Rb2K2HgAs2 (R-3m) / r2SCAN+rVV10 / m_h* (ab plane): 2.2 m_0 / hole mass parallel to the c-axis: 4.3 m_0
Dy2TmN3 (P-3m1) / DFT-r2SCAN / energy separation between the two highest valence bands: 0.00 eV
Cs2NaAmF6 (Fm-3m) / DFT-r2SCAN / magnitude of C_Q(Na): 0.180 MHz / highest nuclear quadrupole resonance frequency of sodium: 0.090 MHz / zz component of the F electric-field-gradient tensor in its principal axis system: 1.38 ×10²¹ V/m² / (V_xx − V_yy)/V_zz at the F site: 0.14
C8H6ClI (P1) / r2SCAN+rVV10 shifted to the HSE06 gap / photon energy at which the direct absorption coefficient reaches 1 μm⁻¹: 3.65 eV / theoretical excess of the optical onset over the energy gap: 0.06 eV / photon energy at which the direct absorption coefficient reaches 10 μm⁻¹: 3.82 eV / absorption coefficient at 589 nm from direct transitions: 0.00 per μm / ideal solar cell efficiency for a 0.5 μm thick absorber with direct absorption only: 0.7 %
CaPbTi2O6 (Amm2) / DFT-r2SCAN / avg. Bader vol. (Ca): 12.1 Å³ / avg. Bader vol. (Pb): 20.0 Å³ / avg. Bader vol. (Ti): 7.3 Å³ / avg. Bader vol. (O): 13.4 Å³
Ag3Bi3GeS8 (R-3m) / DFT-r2SCAN / bulk elastic modulus: 61 GPa
CaRh2P2 (P3221) / r2SCAN with spin–orbit coupling / valence-band spin splitting: 13 meV / CB spin splitting: 13 meV / conduction-band spin-splitting coefficient α: 0.29 eV Å
Sr4Pd2In3 (C2/m) / DFT-r2SCAN / electronic density of states at the Fermi level N(E_F): 0.45 per eV per atom
LaY3Cu4 (P4/mmm) / DFT-r2SCAN / Re(ε) at 633 nm: -2.7 / dielectric loss factor ε″ at 633 nm wavelength: 8.3
MgTa2Rh3Sb3 (Cc) / r2SCAN shifted to the HSE06 gap / refractive index (589 nm, nearly ⊥ bc plane): 4.92 / refractive index for 589 nm light polarised parallel to the b-axis: 5.01 / refractive index at 9° from [001] at a wavelength of 589 nm: 5.18
HfZrAgAu (P4mm) / DFT-r2SCAN / Re(ε) at 633 nm: 8.8 / dielectric loss factor ε″ at 633 nm wavelength: 21
RhPd2Al3 (P-3m1) / DFT-r2SCAN / interband imaginary permittivity ε″ at 0.5 eV: 48 / interband imaginary permittivity ε″ at 0.75 eV: 18 / interband imaginary permittivity ε″ at 1 eV: 8.8 / interband imaginary permittivity ε″ at 1.25 eV: 4.5 / interband imaginary permittivity ε″ at 1.5 eV: 3.8 / interband imaginary permittivity ε″ at 2 eV: 5.1
InTe2 (C2/m) / r2SCAN+rVV10 / mean atomic volume: 32.6 Å³ per atom
NiAu6Zn12 (R-3m) / DFT-r2SCAN / interband imaginary permittivity ε″ at 0.5 eV: 107 / interband imaginary permittivity ε″ at 0.75 eV: 73 / interband imaginary permittivity ε″ at 1 eV: 45 / interband imaginary permittivity ε″ at 1.25 eV: 34 / interband imaginary permittivity ε″ at 1.5 eV: 35 / interband imaginary permittivity ε″ at 2 eV: 32
ZrGeTe3 (Pnma) / DFT-HSE06 / theoretical energy gap: 0.41 eV
C10H17N3O6 (P-1) / r2SCAN+rVV10 / theoretical energy gap: 1.23 eV
GdZn3As3 (P63/mmc) / DFT-r2SCAN / effective mass of electrons: 0.54 m_0
Ag2Ga3Al4 (C2/m) / DFT-r2SCAN / mean atomic volume: 16.6 Å³ per atom
ScPdAgAl (F-43m) / DFT-r2SCAN / CIELAB lightness L*: 72 / color coordinate a*: 12 / colour coordinate b*: 13 / C*: 18
tetragonal yttrium pyrogermanate / r2SCAN shifted to the HSE06 gap / RI (long-wavelength limit): 1.81 / high-frequency relative permittivity: 3.29 / n at 589 nm: 1.84 / birefringence in the long-wavelength limit: 0.019 / birefringence at 589 nm: 0.020 / V-number: 52 [experiment: refractive index = 1.84]
Li2Ca7TlN2 (Cmmm) / DFT-r2SCAN / zz component of the Li electric-field-gradient tensor in its principal axis system: 0.02 ×10²¹ V/m² / zz component of the Tl electric-field-gradient tensor in its principal axis system: -16.6 ×10²¹ V/m² / (V_xx − V_yy)/V_zz at the Tl site: 0.48 / zz component of the N electric-field-gradient tensor in its principal axis system: -0.65 ×10²¹ V/m² / (V_xx − V_yy)/V_zz at the N site: 0.36 / magnitude of C_Q(N): 0.319 MHz
Ge4SeS3 (Pm) / r2SCAN+rVV10 / effective mass of electrons: 0.40 m_0
Ti10Ga3As3 (P-62m) / DFT-r2SCAN / formation energy: -0.76 eV atom⁻¹
Ca4SbI5 (C2/m) / r2SCAN+rVV10 shifted to the HSE06 gap / RI (long-wavelength limit): 2.15 / high-frequency relative permittivity: 4.61 / n at 589 nm: 2.33 / birefringence in the long-wavelength limit: 0.032 / birefringence at 589 nm: 0.154 / photon energy at which the direct absorption coefficient reaches 1 μm⁻¹: 2.22 eV
K3TaPo2Se2 (Fmm2) / r2SCAN+rVV10 / avg. Bader vol. (K): 23.4 Å³ / avg. Bader vol. (Ta): 18.2 Å³ / avg. Bader vol. (Po): 57.1 Å³ / avg. Bader vol. (Se): 44.5 Å³
finnemanite (Pb5As3O9Cl) / DFT-r2SCAN / formation energy: -1.37 eV atom⁻¹
Au5Sn2Ge2 (C2/m) / DFT-r2SCAN / CIELAB lightness L*: 84 / color coordinate a*: 0.00 / colour coordinate b*: 0.00 / C*: 1
TiNi5Sb (P4/mmm) / DFT-r2SCAN / 3d-projected electron count per Ti site in the occupied bands: 2.9 / occupied Ti 3d band centre relative to E_F: -3.01 eV / 3d-projected electron count per Ni site in the occupied bands: 8.9 / occupied Ni 3d band centre relative to E_F: -2.30 eV / 5s-projected electron count per Sb site in the occupied bands: 1.7 / occupied Sb 5s band centre relative to E_F: -10.44 eV
BiInS2 (R-3m) / r2SCAN+rVV10 / B/G ratio: 1.84 / compressional wave velocity: 3.39 km/s / sound velocity v_T (shear mode): 1.90 km/s / average elastic wave velocity v_m: 2.12 km/s / Debye temp.: 214 K / glass limit of κ_lat: 0.46 W/(m·K)
K2MnSi3O8 (P1) / r2SCAN+U / Weiss temperature θ_W: -1.1 K
ScMg8Pt6 (R-3) / DFT-r2SCAN / average partial charge on scandium by Bader partitioning: 1.63 e / average partial charge on magnesium by Bader partitioning: 1.56 e / average partial charge on platinum by Bader partitioning: -2.35 e
AgAl4 (I4/mmm) / DFT-r2SCAN / Re(ε) at 633 nm: -33 / dielectric loss factor ε″ at 633 nm wavelength: 34